DFT results

crystal	system	method	remark	density of atomic contacts across the interface between film-side N and electrode-side Ru [per nm²]	minimum distance between N in the film and Ru in the electrode [Å]	interatomic distance averaged over N(film)···Ru(electrode) contacts [Å]	density of atomic contacts across the interface between film-side Al and electrode-side Ru [per nm²]	minimum distance between Al in the film and Ru in the electrode [Å]	interatomic distance averaged over Al(film)···Ru(electrode) contacts [Å]
wurtzite AlN(0001) sandwiched between short-circuited Ru(0001) electrodes	8 cation planes thick, hcp Ru strained to fit the film, abrupt single-domain model, with 1/3 N removed for each outermost cation at its top interface, polarized away from the top interface, at the interface that the polarization points away from	r2SCAN+rVV10	not checked against measurements	24.0	2.37	2.43	24.0	2.56	2.58